## Ge2Ni3Pt5Si6 (Pm), +1.2% axial strain in the [100] direction
DFT-PBE results
lattice constant a: 5.609 Å
lattice constant b: 3.514 Å
lattice constant c: 11.86 Å
density: 10.41 g/cm³
mean distance to the nearest neighbour: 2.389 Å
shortest distance from Pt to its first shell of neighbours: 2.401 Å

## Cd5S3Se2 (R3m), under biaxial strain of -0.5% in the (11-20) plane
PET-MAD-S 1.6 (machine-learned potential) results
energy relative to the unstrained cell: 0.322 meV/atom
mean in-plane stress, positive in tension: -0.370 GPa

## Bi4SSeTe4 (C2/m), P = 4 GPa
PBE+D3(BJ) results
longest distance from S to its first shell of neighbours: 2.954 Å
change in volume: -7.687 %

## HfO6PbSr2 (Fm-3m)
revPBE results
lowest optical phonon at the zone centre (negative if imaginary): -173.6 cm⁻¹